AlPd2Dy5 (space group I4/mcm) was studied in DFT (r2SCAN) (remark: 4f moments left out), where its net spin moment equals 0.1 μ_B/atom. Within DFT (r2SCAN), hcp Pb is found to have a net spin moment of 0.0 μ_B/atom. Zr5Mg2C4N2 (space group R-3m) was studied in DFT (r2SCAN), where its net spin moment equals 0.0 μ_B/atom. Within DFT (PBE), IrCr (space group Pmma) is found to have a ΔHf of -0.2 eV atom⁻¹.